First-principles data

low-cristobalite SiO2(101) (single-silanol coverage: 4.9 nm⁻²), band of the Si-O stretch of O bonded to Mo and Si (mixed with the Mo-O stretch of O bonded to Mo and Si; one mode per cell) at the reacting site after the step O-MoOCl3* + H2S → O-MoOCl2(SH)* + HCl (earlier: MoOCl4 binds at O-H and loses Cl as HCl), 1.6 nm² surface cell | GGA-PBEsol (remark: such values missed their lab check in r2SCAN+rVV10; the product may have lower forms) | harmonic wavenumber: 957 cm-1